Computed values

At the HSE12 level, Hf$_{\mathrm{Ca}}$ (16-fold site) in monoclinic Ca$_{3}$Au$_{2}$Ga$_{7}$ (C2/m, #12) (substitution level 1/9) shows a density of states within about 0.4 eV of the Fermi level of 0.264 states/eV per atom.
At the MACE-MPA-0 (machine-learned potential) level, Na$_{\mathrm{Mg}}$ in α-Mg$_{3}$N$_{2}$ (substitution level 1/24) shows a substitution energy of 2.69 eV.
At the r2SCAN+D3(BJ) level, monoclinic TeS$_{2}$ (C2, #5) shows a shear modulus (Hill average) of 10.43 GPa, a Young's modulus (Hill average) of 26.12 GPa, a Poisson's ratio (Hill average) of 0.253, a longitudinal speed of sound in a polycrystal of 2.839 km/s, a transverse speed of sound in a polycrystal of 1.634 km/s and an elastic Debye temperature of 179.7 K.
According to DFT (LDA), a (100)-oriented slab of Mg$_{2}$LaZn$_{2}$ (thickness t ≈ 9 Å (ordered-cell indices), Ce substitution at the outermost La sites) has a work function of 3.61 eV.
At the DFT (r2SCAN) level, a neutral Ga-on-As antisite (site 2 of 6) in In3Ga4PAs6 (P1) (28-atom cell, from the pure elements) shows a defect formation energy of 2.14 eV.
At the hybrid DFT (HSE06) level, a (100)-oriented surface of tetragonal SrAg$_{2}$Zn$_{2}$ (P4/nmm, #129) (slab thickness = 8.9 Å) (remark: doubtful: it includes the strain energy of another functional's geometry) shows a surface energy of 0.70 J/m2.
According to DFT (PBEsol), Ag substituting for Pt in PtPdF5 (C2/c) (1 in 4) has a density of states within about 0.4 eV of the Fermi level of 0.361 states/eV per atom.
According to MACE-MPA-0 (machine-learned potential), a (110)-oriented surface of orthorhombic ScCuSnS$_{3}$ (Cmc2$_{1}$, #36) (slab thickness = 3.6 Å) has a surface energy of 0.36 J/m2.
At the r2SCAN+SOC level, orthorhombic Pt$_{4}$ZnCd$_{2}$Al (Fmm2, #42) (remark: doubtful: it includes the strain energy of another functional's geometry) shows an energy of mixing from Pt4Zn3Al and Pt4Cd3Al in the I4/mmm structure of 50.97 meV/atom.
According to N12, neutral Co$_{\mathrm{Ge}}$ in orthorhombic Ru$_{3}$Co$_{3}$Ge$_{2}$Si$_{4}$ (Amm2, #38) (36-atom host supercell) has a density of states within about 0.4 eV of the Fermi level of 0.612 states/eV per atom, a spin polarisation near the Fermi level of -4.66 %, a net spin moment of the cell of 5.73 μB and a largest spin moment on one atom of 1.132 μB.
At the hybrid DFT (HSE06) level, neutral Va$_{\mathrm{Al}}$ in triclinic TiAlV$_{2}$C$_{4}$ (P$\bar{1}$, #2) (relative to the pure elements, supercell of 32 atoms) (remark: doubtful: it includes the strain energy of another functional's geometry) shows a defect formation energy of 4.34 eV.
At the DFT (r2SCAN) level, Ni$_{\mathrm{Fe}}$ in tetragonal TiMnFe$_{2}$Ir$_{2}$Al$_{2}$ (P$\bar{4}$m2, #115) (substitution level 1/8) (remark: doubtful) shows a density of states within about 0.4 eV of the Fermi level of 0.518 states/eV per atom, a spin polarisation near the Fermi level of -11.49 %, a net spin moment of the cell of 22.09 μB and a largest spin moment on one atom of 3.539 μB.
At the DFT (PBEsol) level, Ge$_{\mathrm{Ga}}$ in orthorhombic CaMg$_{5}$Ga$_{2}$ (Immm, #71) (substitution level 1/6) shows a density of states within about 0.4 eV of the Fermi level of 0.381 states/eV per atom.
According to rev-vdW-DF2, neutral Cu$_{\mathrm{As}}$ (next to 3 Cu) in hexagonal Sr$_{2}$NiCuAs$_{2}$ (P$\bar{6}$m2, #187) (24-atom host supercell) (remark: doubtful) has a density of states within about 0.4 eV of the Fermi level of 0.403 states/eV per atom.
At the DFT (r2SCAN) level, a (010)-oriented surface of monoclinic Zr$_{8}$N$_{2}$O (C2/m, #12) (slab thickness = 7.6 Å) shows a work function of 2.97 eV.
According to rMS-RPBEl, monoclinic LiCdInSe$_{3}$ (Cm, #8) has a hole mass (harmonic mean over directions) of 0.456 m_e.
At the DFT (PBEsol) level, a neutral I interstitial in SrCuO6I (P312) (27-atom cell, from the pure elements) (remark: doubtful: two programs disagree under PBEsol) shows a defect formation energy of 1.73 eV.
According to DFT (PBEsol), a (100)-oriented surface of tetragonal TiRhPtAu (I$\bar{4}$m2, #119) (slab thickness = 7.9 Å) has a density of states within about 0.2 eV of the Fermi level of 0.751 states/eV per atom.
According to DFT (r2SCAN), monoclinic LaZr$_{2}$CrN$_{4}$ (P2$_{1}$/m, #11) has a lattice constant a of 3.303 Å, a lattice constant b of 11.09 Å and a lattice constant c of 5.874 Å.
At the DFT (LDA) level, a (100)-oriented surface of tetragonal Fe$_{2}$NiGa (I4/mmm, #139) (slab thickness = 6.9 Å) (remark: doubtful: it includes the strain energy of another functional's geometry) shows a surface energy of 2.77 J/m2.
According to DFT (PBEsol), MgAl2B6 (P6/mmm) has a density of states within about 0.2 eV of the Fermi level of 0.092 states/eV per atom.
At the BEEF-vdW level, ZrPtZn2 (F-43m) shows a density of states within about 0.4 eV of the Fermi level of 0.410 states/eV per atom.
At the rVV10 level, HfZrV2S8 (C2/m) (remark: without LO-TO splitting) shows a top optical phonon of 338 cm-1.
At the PBEsol+DMFT level, a (110)-oriented surface of tetragonal TaNiAl$_{2}$ (P4/mmm, #123) (slab thickness = 4.0 Å) shows a largest lasting moment of a d shell in the paramagnet of 0.045 μB, a largest instantaneous moment of a d shell of 0.943 μB and a mass enhancement of the quasiparticles of 1.088.